Simulation summary

At the DFT (r2SCAN) level, the 60° perfect dislocation in InAs [F-43m, #216] (Burgers vector 1/2⟨110⟩, line along ⟨110⟩, glide plane (111), core structure: glide set, with a 5/7 ring and a single period, dipole array with cores 21 Å apart) (remark: not checked against measurements; the cell has little or no gap, so it may not be converged) shows a shortest In–As bond in the In dislocation core of 2.57 Å, a longest In–As bond length in the In dislocation core of 2.82 Å and an In-In bond length at the In core of 2.77 Å.